First-principles data

r²SCAN run on (01-12) Th7Na6GeF30 surface in R-3 (remark: perhaps lowered by a distortion) finished: γ_surf = 0.63 J m⁻²
r²SCAN run on Y5Ge4 in Cmce finished: modulus of rigidity (G) = 30 GPa, Young modulus = 80 GPa
r²SCAN+rVV10 run on (11-20) HgGeTe surface in P3m1 finished: γ_surf = 0.38 J m⁻²
HSE06 run on RbSb in P21/c finished: computed direct gap E_g^dir = 1.23 eV, computed band gap with SOC = 1.14 eV [experimental value: RbSb (P212121): band gap 0.88 eV]
r²SCAN run on Hg5PdMo4Nb2C4 in R-3m finished: cell volume per atom = 15.1 Å³ per atom
r²SCAN run on YHO in Pnma finished: computed energy gap = 3.27 eV [experimental value: YHO (fcc): optical gap 3.6 eV (film, direct allowed transitions, approximate value)]
r²SCAN+rVV10 run on AlBeAgTe3 in P21 finished: formation enthalpy = -0.39 eV per atom
r²SCAN run on In5Al7N7 in Cm, (100) surface finished: γ_surf = 0.21 J m⁻²